Computed values

According to ωB97M-V with measured sublimation enthalpies, the net ALD reaction MoCl4(g) + 2/3 Al(CH3)3(g) → Mo(s) + 2 CH3Cl(g) + 2/3 AlCl3(g) (remark: this method missed its lab check) has a reaction enthalpy at 298 K of -2.02 eV.
At the ωB97M(2) with measured sublimation enthalpies level, the reaction Ir(MeCp)(chd)(g) + 6 N2H4(g) → Ir(s) + 12 HCN(g) + 27/2 H2(g) (chd: 1,3-cyclohexadiene) (remark: the same calculation in ωB97M-V missed its lab check) shows a reaction enthalpy at 298 K of 9.45 eV.
According to ωB97M-V with measured sublimation enthalpies, RuO4(g) = Ru(s) + 2 O2(g) (remark: this method missed its lab check) has a reaction enthalpy at 298 K of 0.17 eV.